Calculated properties

TPSS gives TaWS3Se (space group P3m1) (remark: doubtful: it includes the strain energy of another functional's geometry) a formation energy of -0.82 eV per atom.